Calculated properties

Task: estimate the SevenNet-0+D3(BJ) (machine-learned potential) result for tetragonal BaSrZrSnO6 (P42/mmc, no. 131).
Answer: ω_max(Γ) of the simulation cell 779.2 cm^-1 and energy difference ΔE with respect to the F-43m ordered configuration -2.606 meV per atom

Task: estimate the DFT-PBE result for cubic ordered SnHf0.5Ti0.5O3 (Fm-3m, no. 225) (remark: doubtful: it includes the strain energy of another functional's geometry).
Answer: formation energy per atom -2.4 eV per atom

Q: What does DFT-PBEsol give for MnS (P4/nmm) (at 2 GPa)?
A: The average Fermi velocity is 2.663 10⁵ m/s, the DOS spin polarization near E_F is -16.84 % and the maximum spin magnetic moment on a single atom is 1.175 μB.
As measured, MnS (α, Fm-3m) at ambient pressure has an ordered moment of 5 μB (for Mn, 4.2 K).

Q: What does DFT-PBE give for Cu3TeS3Cl (R3m) (-2.4% biaxial strain in the (10-10) plane, other dimensions held)?
A: The min. optical phonon freq. at Γ (imag. as negative) is 47.50 cm^-1.